MgHg3Zn2S2Se4 in P1 by DFT (LDA) => enthalpy of mixing ΔH$_{mix}$ from the Imm2 end members Mg$_2$ZnSSe$_2$ and Hg$_2$ZnSSe$_2$ -2.191 meV atom⁻¹
Mg3HgZn2S2Se4 in P1 by DFT (LDA) => enthalpy of mixing ΔH$_{mix}$ from the Imm2 end members Mg$_2$ZnSSe$_2$ and Hg$_2$ZnSSe$_2$ -4.033 meV atom⁻¹